When the decomposition of an adsorbed C6 chain to adsorbed CCCCC and a carbon adatom on the (111) surface of iridium (chain-C6: a chain of bare carbon atoms) is calculated with harmonic transition-state theory on RPBE//rev-vdW-DF2, the log10 k_fwd (s⁻¹) at 200 °C is -2.7, the log10 k_fwd (s⁻¹) at 300 °C is 0.1, the log10 k_fwd (s⁻¹) at 400 °C is 2.0 and the log10(k_rev/s⁻¹) at 300 °C, per site at unit coverages is 0.7.
When the reaction SiH3OCH(CH2N(CH3)2)(CH3)* → SiH2OCH(CH2N(CH3)2)(CH3)* + H* on Ni/Si-terminated NiSi(010) (axes b < a < c) is calculated with harmonic transition-state theory on r2SCAN+rVV10//rev-vdW-DF2 (remark: the same calculation in rev-vdW-DF2 missed its lab check on barriers; it probably has a faster way to split), the log10 k_fwd (s⁻¹) at 200 °C is 12.6, the log10 k_fwd (s⁻¹) at 300 °C is 12.7, the log10 k_fwd (s⁻¹) at 400 °C is 12.8, the log10(k_rev/s⁻¹) at 300 °C, per site at unit coverages is 4.6 and the base-10 logarithm of the reactive sticking coefficient at 300 °C is 0.0.
When the reaction CH2NH2* → CHNH2* + H* on Si-terminated PtSi(011) (axes b < a < c) is calculated with harmonic transition-state theory on r2SCAN+rVV10//rev-vdW-DF2 (remark: the same calculation in rev-vdW-DF2 missed its lab check on barriers), the log10 k_fwd (s⁻¹) at 200 °C is 2.6, the log10 k_fwd (s⁻¹) at 300 °C is 4.6, the log10 k_fwd (s⁻¹) at 400 °C is 6.0 and the log10(k_rev/s⁻¹) at 300 °C, per site at unit coverages is 3.5.
We ran harmonic transition-state theory on r2SCAN+rVV10//rev-vdW-DF2 on the reaction AlH(Cp)* → AlH* + (Cp)* on Al/Ir-terminated IrAl(110) (remark: the same calculation in rev-vdW-DF2 missed its lab check on barriers; only an estimate, as no saddle converged) and found that its log10 k_fwd (s⁻¹) at 200 °C is 4.3, its log10 k_fwd (s⁻¹) at 300 °C is 5.9, its log10 k_fwd (s⁻¹) at 400 °C is 7.1 and its log10(k_rev/s⁻¹) at 300 °C, per site at unit coverages is 7.7.
We ran harmonic transition-state theory on RPBE//rev-vdW-DF2 on the reaction PhEt* → cyclo[C(CHCH3)CHCHCHCHCH]* + H* on Mo(111) (PhEt: ethylbenzene) and found that its log10 k_fwd (s⁻¹) at 200 °C is 10.6, its log10 k_fwd (s⁻¹) at 300 °C is 11.0, its log10 k_fwd (s⁻¹) at 400 °C is 11.3, its log10(k_rev/s⁻¹) at 300 °C, per site at unit coverages is 6.6 and its base-10 logarithm of the reactive sticking coefficient at 300 °C is -6.1.
We ran harmonic transition-state theory on RPBE//rev-vdW-DF2 on the elementary step CH3N(CH)CCHN(CH2)CH2* → CH3N(C)CCHN(CH2)CH2* + H* on the Ni-terminated (100) surface of δ-Ni2Si (axes b < a < c) and found that its log10 k_fwd (s⁻¹) at 200 °C is 3.9, its log10 k_fwd (s⁻¹) at 300 °C is 5.5, its log10 k_fwd (s⁻¹) at 400 °C is 6.7 and its log10(k_rev/s⁻¹) at 300 °C, per site at unit coverages is 9.3.
We ran harmonic transition-state theory on rev-vdW-DF2 on the reaction Ti(CH3NCH2)(N(CH3)2)3* → Ti(N(CH3)2)3* + CH3NCH2* on Si-terminated TiSi(210) (axes b < c < a) (remark: this method missed its lab check on barriers; the barrier may be too low, as DFT didn't follow the whole path) and found that its log10 k_fwd (s⁻¹) at 200 °C is 8.2, its log10 k_fwd (s⁻¹) at 300 °C is 9.3, its log10 k_fwd (s⁻¹) at 400 °C is 10.1 and its log10(k_rev/s⁻¹) at 300 °C, per site at unit coverages is 1.2.
When splitting off of C from adsorbed CNH, leaving adsorbed NH, on Si-terminated tetragonal MoSi2(112) is calculated with harmonic transition-state theory on RPBE//rev-vdW-DF2 (remark: the barrier may be too low, as DFT didn't follow the whole path), the log10 k_fwd (s⁻¹) at 200 °C is 3.3, the log10 k_fwd (s⁻¹) at 300 °C is 5.1 and the log10 k_fwd (s⁻¹) at 400 °C is 6.4.
We ran harmonic transition-state theory on rev-vdW-DF2 on the reaction Ru(tmm)* + O* → Ru* + CH2C(CH2)CH2O* on Ru(10-15) (tmm: trimethylenemethane) (remark: this method missed its lab check on barriers; only an estimate, as no saddle converged) and found that its log10 of the forward rate coefficient in s⁻¹ per surface site at 200 °C, for unit coverages of the reactants is -11.0, its log10 of the forward rate coefficient in s⁻¹ per surface site at 300 °C, for unit coverages of the reactants is -6.9, its log10 of the forward rate coefficient in s⁻¹ per surface site at 400 °C, for unit coverages of the reactants is -4.0 and its log10(k_rev/s⁻¹) at 300 °C, per site at unit coverages is 4.0.
We ran harmonic transition-state theory on RPBE//rev-vdW-DF2 on the reaction PH* → H* + P* on Si-terminated IrSi(011) (axes b < a < c) and found that its log10 k_fwd (s⁻¹) at 200 °C is 9.7, its log10 k_fwd (s⁻¹) at 300 °C is 10.3, its log10 k_fwd (s⁻¹) at 400 °C is 10.7 and its log10(k_rev/s⁻¹) at 300 °C, per site at unit coverages is 10.6.
We ran harmonic transition-state theory on RPBE//rev-vdW-DF2 on the elementary step CHCHC(CHC)CHC* + * → CCHC(CHC)CHC* + H* on Co(0001) and found that its log10 k_fwd (s⁻¹) at 200 °C is 7.7, its log10 k_fwd (s⁻¹) at 300 °C is 8.7, its log10 k_fwd (s⁻¹) at 400 °C is 9.4 and its log10(k_rev/s⁻¹) at 300 °C, per site at unit coverages is 8.8.
We ran harmonic transition-state theory on RPBE//rev-vdW-DF2 on the reaction TiCp(NH)Cl3* → TiCpCl3* + NH* on N/Ti-terminated TiN(100) and found that its log10 k_fwd (s⁻¹) at 200 °C is -3.6, its log10 k_fwd (s⁻¹) at 300 °C is -0.4, its log10 k_fwd (s⁻¹) at 400 °C is 1.8 and its log10(k_rev/s⁻¹) at 300 °C, per site at unit coverages is 6.4.
We ran harmonic transition-state theory on optB88-vdW//rev-vdW-DF2 on the reaction CH3N(C)CH2CCH* → CH3N(C)CH2C* + CH* on Ni(111) (remark: the same calculation in rev-vdW-DF2 missed its lab check on barriers) and found that its log10 k_fwd (s⁻¹) at 200 °C is 0.9, its log10 k_fwd (s⁻¹) at 300 °C is 3.0, its log10 k_fwd (s⁻¹) at 400 °C is 4.5 and its log10(k_rev/s⁻¹) at 300 °C, per site at unit coverages is 6.2.
We ran harmonic transition-state theory on r2SCAN+rVV10//rev-vdW-DF2 on Al(CH3CH(CH2)CH3)2Br → Al(CH3CH(CH2)CH3)Br + CH3CH(CH2)CH3 (all species adsorbed, Al3Ti(110), Al termination) (remark: the same calculation in rev-vdW-DF2 missed its lab check on barriers; no saddle, as the path falls straight to the products) and found that its log10 k_fwd (s⁻¹) at 200 °C is 13.0, its log10 k_fwd (s⁻¹) at 300 °C is 13.1, its log10 k_fwd (s⁻¹) at 400 °C is 13.1, its log10(k_rev/s⁻¹) at 300 °C, per site at unit coverages is 10.1 and its base-10 logarithm of the reactive sticking coefficient at 300 °C is 0.0.
When Rh(C2H5)F3(a) → Rh(C2H5)F2(a) + F(a) on RhAl(110)-Al/Rh is calculated with harmonic transition-state theory on rev-vdW-DF2 (remark: this method missed its lab check on barriers), the log10 k_fwd (s⁻¹) at 200 °C is 10.6, the log10 k_fwd (s⁻¹) at 300 °C is 11.2, the log10 k_fwd (s⁻¹) at 400 °C is 11.6 and the log10(k_rev/s⁻¹) at 300 °C, per site at unit coverages is 8.8.
When the surface step Rh(CH3C(O)CHC(CH2)O)(CO)2* → Rh(CO)2* + CH3C(O)CHC(CH2)O* on the Rh(111) surface is calculated with harmonic transition-state theory on rev-vdW-DF2 (remark: this method missed its lab check on barriers; DFT didn't follow the whole path), the log10 k_fwd (s⁻¹) at 200 °C is 3.4, the log10 k_fwd (s⁻¹) at 300 °C is 5.2, the log10 k_fwd (s⁻¹) at 400 °C is 6.5 and the log10(k_rev/s⁻¹) at 300 °C, per site at unit coverages is 8.1.